{"formula": "InGaZnO4 in the amorphous phase", "case": "In atom (bonded to 5 O; 3.80 Å from the defect) at an O vacancy holding two H (charge +2; as one H on metal and a hydroxyl; the missing O was bonded to 1 In, 1 Ga and 1 Zn; nearest metals Ga at 1.8 Å, In at 2.4 Å, Zn at 2.5 Å, Zn at 3.0 Å and Ga at 3.6 Å)", "xc": "r2SCAN", "remark": "not checked against measurements; a learned potential made the glass; without the cell's charged background, about 0.2 eV higher per unit of positive charge; with the core hole its sign may differ", "initial-state In 1s binding-energy shift (relative to its element's mean in the defect-free film) [eV]": -0.08, "initial-state In 1s binding-energy shift (relative to the same atom without the defect) [eV]": -0.04}